Simulation summary

PET-OMAD-S (machine-learned potential) gives Zr₄RuRh₃ [Amm2, orthorhombic] (remark: doubtful: the cell and its end members may not have kept one structure) a formation energy referenced to the Cmcm phases of ZrRh and ZrRu of -16.98 meV/atom.